Calculated properties

| formula | symmetry | method | result |
|---|---|---|---|
| Pt3Ni5 | P4/mmm, #123 | r2SCAN | Re ε_r at 633 nm wavelength -16; imaginary relative permittivity (2nk) at 633 nm 20 |
| GaVRh2 | P4/mmm, #123 | r2SCAN | V/N 14 Å³ per atom |
| Ta3WMn2 | P4/mmm | r2SCAN | reflectivity (450 nm) 57 %; reflectivity (550 nm) 57 %; reflectivity (633 nm) 57 %; reflectivity (650 nm) 57 % |
| In2ZnTeS3 | P1, #1 | r²SCAN+rVV10 | B_0 40 GPa |
| Cs6SI4 | R-3c, #167 | r²SCAN+rVV10 | average Bader volume of Cs 41.6 Å^3; average Bader volume of S 39.0 Å^3; average Bader volume of I 62.2 Å^3 |
| LaInTe2 | R3m | r²SCAN+rVV10 | abs(C_Q) for In 50.8 MHz; highest In NQR frequency 8.46 MHz |
| WTaSi | Pnma, #62 | r2SCAN | Re ε_r at 633 nm wavelength 2.4; imaginary relative permittivity (2nk) at 633 nm 21 |
| ordered Li2Te0.5S0.5 | P4/mmm, #123 | r2SCAN | effective mass of conduction electrons within the a–b plane 0.40 m_0; electron effective mass along c 0.36 m_0 |